We ran r2SCAN+rVV10 on a substitutional Ni impurity at the Co site in TiCoPdGa in No. 216 (substitution level 1/8) and found that its DOS within ~0.4 eV of E_F is 0.414 states/eV per atom, its spin polarization ratio near the Fermi energy is 28.19 %, its M_tot per cell is 12.07 μB and its highest spin magnetic moment among all atomic sites is 1.631 μB.

We ran r2SCAN+rVV10 on Ba2Fe2OS2F2 in No. 139 and found that its DOS within ~0.4 eV of E_F is 0.256 states/eV per atom, its spin polarization ratio near the Fermi energy is -90.58 % and its highest spin magnetic moment among all atomic sites is 3.463 μB.

We ran HSE06 on Nb2IrPdSi2 in No. 26 and found that its DOS within ~0.4 eV of E_F is 0.368 states/eV per atom.

We ran r2SCAN+D3(BJ) on a neutral Se vacancy defect (site 2 of 4) in TaNb2WSe8 in No. 44 (24-site supercell) (remark: doubtful: the cell's symmetry or starting geometry may have kept it from a lower structure) and found that its DOS within ~0.4 eV of E_F is 0.400 states/eV per atom.

When a substitutional As impurity at the Sn site in A15 Ta3Sn (substitution level 1/8) is calculated with HSE06, the DOS within ~0.4 eV of E_F is 0.709 states/eV per atom.

We ran LDA on a substitutional Br impurity at the Te site (site 1 of 7) in TiMo3STe7 in No. 6 (substitution level 1/14) and found that its DOS within ~0.4 eV of E_F is 0.477 states/eV per atom.

We ran PBEsol on a neutral Ru vacancy defect (next to 1 Pt, 5 Ru and 7 Ta) in Ta5Ru6Pt in No. 12 (24-site supercell) (remark: doubtful: it relaxed to a cell whose proportions differ from the given one's by over 8%) and found that its DOS within ~0.4 eV of E_F is 0.637 states/eV per atom.

We ran r2SCAN on a neutral Zn vacancy defect in Ti2ZnO in No. 11 (32-site supercell) and found that its DOS within ~0.4 eV of E_F is 0.703 states/eV per atom.

When a substitutional Pd impurity at the Au site (5-fold site) in BaAu2GaAl in No. 67 (substitution level 1/12) is calculated with HSE06, the DOS within ~0.4 eV of E_F is 0.480 states/eV per atom.

We ran r2SCAN+SOC on a substitutional Sr impurity at the Y site in YNi2Zn3 in No. 191 (substitution level 1/6) and found that its DOS within ~0.4 eV of E_F is 0.558 states/eV per atom.

When Ca3Zn in Cmcm is calculated with r2SCAN, the DOS within ~0.4 eV of E_F is 0.983 states/eV per atom.

We ran r2SCAN+SOC on Zr11TaCo2Ga4 in No. 38 and found that its DOS within ~0.4 eV of E_F is 0.988 states/eV per atom.

When neutral Se on the Mo site (site 2 of 3) in TaMo3Se7Te in No. 156 (36-site supercell) is calculated with r2SCAN+rVV10, the DOS within ~0.4 eV of E_F is 0.308 states/eV per atom.

When a neutral Ti vacancy in LaTiSb2 in P4/nmm (32-atom cell) is calculated with HSE06, the DOS within ~0.4 eV of E_F is 0.514 states/eV per atom.

We ran HSE06 on Mg3ZrCu4 in No. 166 and found that its DOS within ~0.4 eV of E_F is 0.358 states/eV per atom.

When a substitutional Pd impurity at the Ti site in rock-salt TiN in No. 225 (3.7% Pd doping) is calculated with HSE03 (remark: doubtful: the cells may differ in a second way, such as a distortion that only some of them made, so their differences needn't come from the stated change), the DOS within ~0.4 eV of E_F is 0.286 states/eV per atom.

We ran AM05 on Ca2Sc3Se6 in C2/m and found that its DOS within ~0.4 eV of E_F is 0.358 states/eV per atom.

We ran PBEsol on Ta7Ir6 in No. 166 and found that its DOS within ~0.4 eV of E_F is 0.810 states/eV per atom.

We ran PBEsol on a substitutional Pd impurity at the Mn site in AlB2-type MnB2 in No. 191 (substitution level 1/8) (remark: not the ground state) and found that its DOS within ~0.4 eV of E_F is 0.403 states/eV per atom, its spin polarization ratio near the Fermi energy is -6.72 %, its M_tot per cell is 11.72 μB and its highest spin magnetic moment among all atomic sites is 1.754 μB.

We ran PBEsol on a substitutional Li impurity at the Sc site in rock-salt ScSe (substitution level 1/16) and found that its DOS within ~0.4 eV of E_F is 0.556 states/eV per atom.

When a substitutional Sn impurity at the In site in Ca2Zn4InGa3 in No. 115 (substitution level 1/4) is calculated with vdW-DF2, the DOS within ~0.4 eV of E_F is 0.349 states/eV per atom.

We ran MS-B86bl on Pd3In2S2 in R-3m and found that its DOS within ~0.4 eV of E_F is 0.413 states/eV per atom.

We ran LDA on BiSb2GaTe6 in Cm (remark: doubtful: the average over energy may be far from the value at the Fermi level itself, and can even change the other way) and found that its DOS within ~0.4 eV of E_F is 0.350 states/eV per atom.

When a substitutional Ga impurity at the Al site (site 1 of 4) in AgAl7 in No. 166 (substitution level 1/28) is calculated with vdW-DF2, the DOS within ~0.4 eV of E_F is 0.359 states/eV per atom.

We ran vdW-DF2 on a substitutional Y impurity at the Ca site (next to 10 Ag and 8 Zn) in Ca2Ag5Zn5 in No. 47 (substitution level 1/4) and found that its DOS within ~0.4 eV of E_F is 0.463 states/eV per atom.

We ran LDA on a substitutional Cd impurity at the Mg site in MgIn2 in No. 139 (substitution level 1/9) and found that its DOS within ~0.4 eV of E_F is 0.424 states/eV per atom.

We ran HSE06 on neutral N at an interstitial site in KCr4O8 in No. 87 (26-site supercell) and found that its DOS within ~0.4 eV of E_F is 0.025 states/eV per atom, its spin polarization ratio near the Fermi energy is 98.93 %, its M_tot per cell is 17 μB and its highest spin magnetic moment among all atomic sites is 2.272 μB.

We ran PBEsol on Ti3Pt2Zn in Pmma and found that its DOS within ~0.4 eV of E_F is 0.956 states/eV per atom and its highest spin magnetic moment among all atomic sites is 0.000 μB.

We ran r2SCAN on RuO2 in C2/m and found that its DOS within ~0.4 eV of E_F is 0.592 states/eV per atom.

When neutral O at an interstitial site in Ru2CuAl3 in No. 123 (24-site supercell) is calculated with r2SCAN (remark: doubtful), the DOS within ~0.4 eV of E_F is 0.295 states/eV per atom.

We ran PBEsol on a neutral Al vacancy defect (site 1 of 2) in TiAl3N4 in No. 139 (40-site supercell) and found that its DOS within ~0.4 eV of E_F is 0.206 states/eV per atom.

We ran r2SCAN+SOC on TiCuSn4 in P4/mcc and found that its DOS within ~0.4 eV of E_F is 0.600 states/eV per atom.